First-principles data

Compound  Case  Theory  Remark  Gibbs energy of reaction at 25 °C [kJ/mol]
the aqueous reaction H2O2 + SiH(SiH3)2(SiH2OH) → H2O + SiH(SiH3)2(OSiH2OH)  undissociated molecules at 1 mol/L in pure water, no explicit solvent  PBE0-D3(BJ)/SMD//B3LYP-D4  checked against only a few measurements  -484.3
reaction of H2O with Si(OH)(GeH3)2(SiH3) in water to give Si(OH)2(GeH3)2 and SiH4  undissociated molecules at 1 mol/L in pure water, no explicit solvent  DLPNO-CCSD(T)/CBS//B3LYP-D4 plus ωB97M-V/SMD solvation  checked against only a few measurements  -95.0